Computed values

Calculations on monoclinic GaAl₂P₃ (Cc) (-2% uniaxial deformation along [100]) with DFT-LDA yield a strain energy of 3.331 meV per atom and a σ (uniaxial, tension positive) of -2.595 GPa. With r2SCAN meta-GGA, we obtain for rhombohedral Na₂SrBe₂F₈ (R-3m) (shear strain of +3.6% between the [11-20] and [1-100] directions) a strain energy of -6.053 meV per atom and a σ_shear of 0.631 GPa. With DFT (PBEsol), we obtain for D019 MoIr₃ (under biaxial strain of -0.5% in the (0001) plane) a strain energy of 1.760 meV per atom and a mean in-plane stress σ_∥ (positive = tensile) of -3.861 GPa. With EAM (force field), we obtain for W2CoAl3 (R-3m) (-3% biaxial strain in the (0001) plane) (remark: doubtful: it relaxed to a cell whose proportions differ from the given one's by over 8%) a strain energy of 23.68 meV per atom and a mean in-plane stress σ_∥ (positive = tensile) of -8.500 GPa. Calculations on L12 TiCo₃ (-0.75% uniaxial deformation along [111]) with PET-OMat-S (machine-learned potential) yield a strain energy of 0.631 meV per atom and a σ (uniaxial, tension positive) of -2.383 GPa. Calculations on orthorhombic CaZn (Cmcm) (shear strain of +1.2% between the [100] and [010] directions) with PET-OMat-S (machine-learned potential) yield a strain energy of 0.213 meV per atom and a σ_shear of 0.213 GPa. With PET-OMat-S (machine-learned potential), we obtain for orthorhombic Zr₂TiRh₃ (Immm) (uniaxially strained by +4.5% along [001], zero transverse strain) a strain energy of 23.64 meV per atom and a σ (uniaxial, tension positive) of 9.180 GPa. Calculations on SnGe2SiSe8 (P-4) (-0.5% biaxial strain in the (100) plane) with r2SCAN meta-GGA yield a strain energy of 0.278 meV per atom and a mean in-plane stress σ_∥ (positive = tensile) of -0.257 GPa. Calculations on monoclinic arsenic monoselenide (P2₁/c) (uniaxially strained by +2% along [010], zero transverse strain) with MACE-MPA-0+D3(BJ) (machine-learned potential) yield a strain energy of 0.882 meV per atom and a σ (uniaxial, tension positive) of 0.478 GPa. With MACE-MPA-0 (machine-learned potential), we obtain for hexagonal Zr₂NiSbP (P6₃/mmc) (+3.6% biaxial (0001) strain at constant perpendicular cell length) a strain energy of 42.07 meV per atom and a mean in-plane stress σ_∥ (positive = tensile) of 9.207 GPa. With PET-OMat-S (machine-learned potential), we obtain for calcite-type indium(III) borate (uniaxially strained by +2% along [1-100], zero transverse strain) a strain energy of 3.869 meV per atom and a σ (uniaxial, tension positive) of 5.524 GPa. Calculations on monoclinic Cd₄Se₃Te (Cm) (under biaxial strain of +1.2% in the (100) plane) with MACE-MPA-0 (machine-learned potential) yield a strain energy of 1.978 meV per atom and a mean in-plane stress σ_∥ (positive = tensile) of 0.820 GPa. Calculations on D022 TaPd₃ (I4/mmm) (+1.6% uniaxial deformation along [100]) with EAM (force field) yield a strain energy of -1.348 meV per atom and a σ (uniaxial, tension positive) of -1.624 GPa. Calculations on rhombohedral ZrRh₄Ga₃ (R-3m) (under biaxial strain of -2% in the (0001) plane) with PET-MAD-S 1.6 (machine-learned potential) yield a strain energy of 9.510 meV per atom and a mean in-plane stress σ_∥ (positive = tensile) of -5.158 GPa. Calculations on trigonal Zr₂TiS₂Se₄ (P3m1) (under biaxial strain of +2% in the (0001) plane) with r²SCAN+D3(BJ)-ATM yield a strain energy of 8.160 meV per atom and a mean in-plane stress σ_∥ (positive = tensile) of 2.735 GPa. With GFN1-xTB (tight binding), we obtain for cubic Ir₇Sn (Fm-3m) (+1.6% uniaxial deformation along [110]) a strain energy of 3.983 meV per atom and a σ (uniaxial, tension positive) of 4.852 GPa. With DFT (PBEsol), we obtain for Tl2Cu2ZrSe4 (C2/m) (+1% biaxial strain in the (001) plane, other dimensions held) a strain energy of 1.353 meV per atom and a mean in-plane stress σ_∥ (positive = tensile) of 1.077 GPa. Calculations on trigonal Ba₃Mg₂Cu₂Bi₄ (P-3m1) (+2% biaxial (0001) strain at constant perpendicular cell length) with DFT (PBEsol) yield a strain energy of 7.533 meV per atom and a mean in-plane stress σ_∥ (positive = tensile) of 1.953 GPa. Calculations on cubic caesium silver bismuth bromide (under biaxial strain of +2.4% in the (001) plane) with PET-OMat-S (machine-learned potential) yield a strain energy of 3.216 meV per atom and a mean in-plane stress σ_∥ (positive = tensile) of 0.537 GPa. Calculations on tetragonal TiAu₄ (I4/m) (+1.5% uniaxial deformation along [100]) with PET-OMAD-S (machine-learned potential) yield a strain energy of 0.973 meV per atom and a σ (uniaxial, tension positive) of 1.259 GPa. Calculations on tetragonal TiPt₂Al (P4/mmm) (under biaxial strain of -2% in the (001) plane) with rev-vdW-DF2 (remark: doubtful) yield a strain energy of 7.045 meV per atom. With PET-OMAD-S (machine-learned potential), we obtain for trigonal bismuth sulphide (P31c) (+1.6% biaxial (0001) strain at constant perpendicular cell length) a strain energy of 2.450 meV per atom and a mean in-plane stress σ_∥ (positive = tensile) of 0.910 GPa. Calculations on tetragonal Cs₂RuCl₅Br (I4mm) (-0.75% uniaxial deformation along [100]) with PET-OMat-S (machine-learned potential) yield a strain energy of 0.077 meV per atom and a σ (uniaxial, tension positive) of -0.112 GPa. Calculations on tetragonal hafnium zirconate (P-4m2) (under biaxial strain of +1.2% in the (001) plane) with rev-vdW-DF2 yield a strain energy of 5.679 meV per atom and a mean in-plane stress σ_∥ (positive = tensile) of 6.577 GPa.